First-principles data

beta-Ga2O3 [C2/m], Os on Ga's site, charge +1, spin 1, on the Ga site with 6 O at a mean 2.00 Å, about Cs symmetry, nucleus: Os with 6 O at 1.96 to 2.06 Å, part of the defect and with the most spin by DD-PBE0 on HSE06 geometries (remark: transition-metal guests' couplings missed their lab check; the orbital term is left out, and may be large; the isotropic part lacks core polarization) → ¹⁸⁹Os hyperfine anisotropy (A_∥ − A_iso)/2 44.9 MHz